Computed values

Compound	Space group	Theory	Remark	B/G	Longitudinal elastic wave velocity (vl) [km/s]	Transverse acoustic velocity [km/s]	Mean sound speed [km/s]	ΘD [K]	κ_min [W/m·K]
Sr3Ge2O7	I4/mmm	DFT-r2SCAN	-	1.59	6.87	4.02	4.46	577	1.6
K2Li3GaO4	P21/c	DFT-r2SCAN	-	1.63	6.07	3.53	3.91	506	1.4
CaZn10In	Pmmm	DFT-r2SCAN	metallic, and in good metals electrons carry most of the heat	2.66	3.97	1.99	2.23	258	0.67
ordered W0.8Mo0.2Cr	P4/mmm	DFT-r2SCAN	metallic, and in good metals electrons carry most of the heat	2.03	5.94	3.24	3.61	450	1.2
TmOsB2	Pnma	DFT-r2SCAN	metallic, and in good metals electrons carry most of the heat	1.60	5.63	3.29	3.64	473	1.3
Sc2NbPd9	P4/mmm	DFT-r2SCAN	metallic, and in good metals electrons carry most of the heat	2.09	5.33	2.88	3.21	384	0.99
PtIn6Si2O9	Fm-3m	DFT-r2SCAN	-	2.38	5.62	2.92	3.26	406	1.1
TaRuB	Pbam	DFT-r2SCAN	metallic, and in good metals electrons carry most of the heat	2.27	6.01	3.16	3.54	459	1.3
Sc4GeS3	I4/mmm	DFT-r2SCAN	metallic, and in good metals electrons carry most of the heat	1.47	6.91	4.12	4.56	513	1.2
C14H4N2O8Pb2	C2/c	r2SCAN+rVV10	-	3.18	3.20	1.51	1.70	222	0.67
BiNiV2O8	P-3m1	r2SCAN+U	-	3.00	5.40	2.60	2.92	362	1.0
CdGa4Sb4Se	R3m	r2SCAN+rVV10	-	1.83	4.13	2.32	2.58	252	0.52
Y3NiRh2	P-3m1	DFT-r2SCAN	metallic, and in good metals electrons carry most of the heat	2.71	4.58	2.28	2.55	281	0.70
BaMn(CO3)F2	P63/m	r2SCAN+U	-	2.02	4.86	2.65	2.96	376	1.0
YPd2Ga	Pnma	DFT-r2SCAN	metallic, and in good metals electrons carry most of the heat	3.43	4.41	2.02	2.28	258	0.68
CuNb(PO4)2	P21/m	DFT-r2SCAN	-	1.27	4.60	2.85	3.15	404	1.1
YFe2GeC	Cmcm	DFT-r2SCAN	metallic, and in good metals electrons carry most of the heat	1.76	5.98	3.40	3.78	465	1.2
Sc2Hf2Sn2N	I4/mmm	DFT-r2SCAN	metallic, and in good metals electrons carry most of the heat	2.32	4.55	2.38	2.66	290	0.69
TaRhGe	Pnma	DFT-r2SCAN	metallic, and in good metals electrons carry most of the heat	2.33	5.36	2.80	3.13	376	0.99
Ca2BiTaO6	Cmc21	DFT-r2SCAN	-	2.21	3.99	2.12	2.37	283	0.74
Ti3Co2Zn3	P-62m	DFT-r2SCAN	metallic, and in good metals electrons carry most of the heat	2.38	5.58	2.89	3.24	400	1.1
Ba4Bi3O10	I4/mmm	DFT-r2SCAN	metallic, and in good metals electrons carry most of the heat	1.97	4.92	2.71	3.02	347	0.86
CaTiPt2Zn	I-4m2	DFT-r2SCAN	metallic, and in good metals electrons carry most of the heat	4.34	3.96	1.66	1.88	209	0.57
Nb2O5	P1	DFT-r2SCAN	-	2.39	7.42	3.85	4.31	530	1.4
Ca2YAg2	P4/mbm	DFT-r2SCAN	metallic, and in good metals electrons carry most of the heat	2.27	3.84	2.02	2.26	222	0.48
SrNb3O7N	Cm	DFT-r2SCAN	-	2.56	6.24	3.16	3.54	434	1.2
LaPdPtGe2	P4/nmm	DFT-r2SCAN	metallic, and in good metals electrons carry most of the heat	2.84	4.35	2.13	2.39	265	0.66
Hf2FeCu3Al2	P3m1	DFT-r2SCAN	metallic, and in good metals electrons carry most of the heat	1.83	5.17	2.91	3.23	391	1.0
Y4CuGa12	Im-3m	DFT-r2SCAN	metallic, and in good metals electrons carry most of the heat	1.90	4.55	2.53	2.82	317	0.76
NbRhGe	F-43m	DFT-r2SCAN	-	2.46	5.86	3.01	3.37	387	0.98
FeRh5Ga4	P4/mmm	DFT-r2SCAN	metallic, and in good metals electrons carry most of the heat	2.59	5.55	2.80	3.14	393	1.1
Co2Sn3Te3	R-3	DFT-r2SCAN	-	1.42	4.55	2.74	3.03	314	0.67